Computed values

Cu2ZnSnS2Te2 [Fmm2], at 2 GPa / r2SCAN / distance from zinc to the furthest atom in its first coordination sphere 2.606 angstrom / volume change -3.016 %
MgZnHg$_4$Se$_4$Te$_2$ [Cm], at 4 GPa / r2SCAN / distance from zinc to the furthest atom in its first coordination sphere 2.573 angstrom / volume change -6.949 %
intermetallic HfScAu$_8$Zn$_2$ [P$\bar{1}$], at 1.5 GPa / r2SCAN / distance from zinc to the furthest atom in its first coordination sphere 3.322 angstrom / volume change -1.065 %
Hf2Pt2ZnHg [C2/m], +0.8% biaxial strain in the (001) plane / r2SCAN / distance from zinc to the furthest atom in its first coordination sphere 3.248 angstrom / ε$_⊥$ (normal to the (001) plane) -0.729 %
BeZn4Se3Te2 [Imm2], -0.5% uniaxial strain along [010] / r2SCAN / distance from zinc to the furthest atom in its first coordination sphere 2.605 angstrom / average Poisson strain 0.136 %
Hg$_3$Zn$_3$Se$_4$Te$_2$ [Cm], at 1 GPa / r2SCAN / distance from zinc to the furthest atom in its first coordination sphere 2.644 angstrom / volume change -1.838 %
C$_2$H$_6$Zn [P2$_1$/c], at 0.5 GPa / HSE06+D3 / distance from zinc to the furthest atom in its first coordination sphere 1.935 angstrom / volume change -5.455 %
Zr$_3$PdPt$_2$Zn$_3$In$_3$ [Imm2] / r2SCAN / distance from zinc to the furthest atom in its first coordination sphere 3.377 angstrom
ordered Hg$_{0.5}$Zn$_{0.5}$S [Pna2$_1$], (001) biaxial strain, ε = -1% / HSE06 / distance from zinc to the furthest atom in its first coordination sphere 2.354 angstrom / ε$_⊥$ (normal to the (001) plane) 0.720 %